Ge in place of one Ta atom 3.7 Å below the N-terminated ε-TaN(10-11) surface
functional: rev-vdW-DF2
remark: metastable, as a structure with a displaced host atom lies lower
distance from Ge to the nearest Ta: 2.90 Å